First-principles data

Formula, Space group, Method, Elastic stiffness constant C44 [GPa], Elastic stiffness constant C55 [GPa], Elastic stiffness constant C66 [GPa]
Ag4 Ba3 In4, "Immm, #71", r2SCAN, 11.5, 17.9, 13.6